First-principles data

Compound  System  Method  Remark  Result
bare tungsten(110)  reaction Hf(NMe2)4 → C8H23HfN4* + H* (by C-H scission; Hf(NMe2)4 = tetrakis(dimethylamido)hafnium) at a full inhibitor layer of hexamethyldisilazane (bound by SiMe3(NHSiMe3) → Si2C6H18N* + ½ H2; 2.0 per nm²), less one molecule per cell,, cell footprint 1.48 nm²  r2SCAN+rVV10  other bonds change too  d_TS(C–H), reacting atoms 1.46 Å; d_TS(H–W), reacting atoms 1.84 Å; d_TS(C–W), reacting atoms 2.50 Å
bare ruthenium(0001)  reaction Hf(OtBu)4 → C16H35HfO4* + H* (by C-H scission; Hf(OtBu)4 = tetrakis(tert-butoxo)hafnium) at a full inhibitor layer of pyridine (bound by pyridine → pyridine*; 2.5 per nm²), less one molecule per cell,, cell footprint 1.57 nm²  r2SCAN+rVV10  -  d_TS(C–H), reacting atoms 1.55 Å; d_TS(H–Ru), reacting atoms 1.70 Å; d_TS(C–Ru), reacting atoms 2.29 Å
bare molybdenum(110)  reaction Ru(tmm)(CO)3 → C7H5O3Ru* + H* (by C-H scission; Ru(tmm)(CO)3 = tricarbonyl(trimethylenemethane)ruthenium) at a full inhibitor layer of 3-hexyne (bound by hexyne → C6H9* + ½ H2; 3.3 per nm²), less one molecule per cell,, cell footprint 1.54 nm²  r2SCAN+rVV10  an unconfirmed saddle  d_TS(C–H), reacting atoms 1.26 Å; d_TS(H–Mo), reacting atoms 2.02 Å; d_TS(C–Mo), reacting atoms 2.56 Å
bare copper(111)  reaction RuCp2 → C10H9Ru* + H* (by C-H scission; RuCp2 = bis(cyclopentadienyl)ruthenium) at a full inhibitor layer of acetylacetone (enol) (bound by Hacac → C5H7O2* + ½ H2; 2.7 per nm²), less one molecule per cell,, cell footprint 1.48 nm²  r2SCAN+rVV10  the inhibitors move aside, over an unknown barrier  d_TS(C–H), reacting atoms 1.69 Å; d_TS(H–Cu), reacting atoms 1.65 Å; d_TS(C–Cu), reacting atoms 2.00 Å